Simulation summary

c-indium oxide, Mg_i center, charge +2
functional: HSE06 hybrid DFT
Mg–O interatomic distance (3 closest O neighbours): 2.09 Å
stretching force constant between magnesium and each of its 3 nearest oxygen atoms: 1.7 eV/Å²
d(Mg–O) for the 4th–6th nearest O atoms: 2.23 Å
radial spring constant between magnesium and the 4th to 6th closest oxygen atoms: -0.7 eV/Å²
shortest Mg–In interatomic distance: 2.63 Å
radial force constant of the shortest Mg–In pair: 6.1 eV/Å²